Cd5HgSe6 (P3m1) was studied in DFT-LDA, where its cell volume per atom equals 27.6 Å³ per atom.
Mg3ZnO4 (P-6m2) (+2% uniaxial strain along [11-20]) was studied in HSE06 hybrid DFT, where its theoretical band-gap energy equals 4.10 eV.
Al2CuPt (Cmme, orthorhombic) was studied in GGA-PBEsol, where its bulk elastic modulus equals 167 GPa.
Within HSE06 hybrid DFT, CuAu (P213, cubic) is found to have a density of electronic states g(E) within roughly 0.2 eV on either side of the Fermi level of 0.252 states/eV per atom.
Within r2SCAN meta-GGA, PtLaSbO6 (P312, trigonal) is found to have an ε(0) of 13.2.
Within HSE06 hybrid DFT, WCa2Se5 (C2, monoclinic) is found to have a theoretical minimum vertical band gap of 1.289 eV.
TaNi2PO7 (Cm, monoclinic) was studied in HISS (remark: not the ground state), where its lowest optical-branch frequency at the BZ center (negative for an imaginary mode) equals 85.79 cm⁻¹.
Pb3Sr2BaSe6 (C2/m, monoclinic) was studied in HSE06 hybrid DFT, where its mean separation ⟨d⟩ between selenium and its 6 closest neighbors equals 3.148 Å.
Within HSE06 hybrid DFT, Al2Ga3AsN2P2 (Cm, monoclinic) is found to have a cell volume per atom of 16.4 Å³ per atom.
Within r2SCAN meta-GGA, rhombohedral GaLaO3 (R-3c, rhombohedral) (+2.4% equibiaxial strain in (0001)) (remark: without LO-TO splitting) is found to have a highest Γ-point phonon frequency of 670 cm⁻¹.
ordered Ti3Mo0.5W0.5Co2 (I4/mmm, tetragonal) was studied in MS-B86bl, where its density of electronic states g(E) within roughly 0.4 eV on either side of the Fermi level equals 0.905 states/eV per atom and its ΔH_mix relative to Ti3WCo2 (P4/mmm) and Ti3MoCo2 (P4/mmm) equals 1.063 meV per atom.
Y4AsS3 (I4/mmm) (on the lattice of Y4SbS3) was studied in optB88-vdW, where its density of electronic states g(E) within roughly 0.2 eV on either side of the Fermi level equals 0.447 states/eV per atom.
WC-type NbN (P-6m2, hexagonal) (shear strain of +1.5% between the [11-20] and [1-100] directions) was studied in r2SCAN meta-GGA (remark: without LO-TO splitting), where its highest Γ-point phonon frequency equals 534 cm⁻¹.
InPd3Sr2 (R-3m, rhombohedral) was studied in GGA-PBEsol, where its C33 equals 153.4 GPa, its C44 equals 21.56 GPa, its Poisson's ratio (Voigt–Reuss–Hill average) equals 0.326, its longitudinal sound speed in the polycrystalline material equals 3.919 km s⁻¹, its transverse wave speed c_T in a polycrystalline solid equals 1.990 km s⁻¹ and its θ_D from elastic constants equals 239.9 K.
Within DFT-LDA, ordered Hg0.2Zn0.8S (I-4, tetragonal) (-0.8% equibiaxial strain in (001)) is found to have a theoretical minimum vertical band gap of 1.249 eV.
Within HSE06 hybrid DFT, SnSc2Te4 (Cmmm, orthorhombic) is found to have a density of electronic states g(E) within roughly 0.2 eV on either side of the Fermi level of 0.261 states/eV per atom.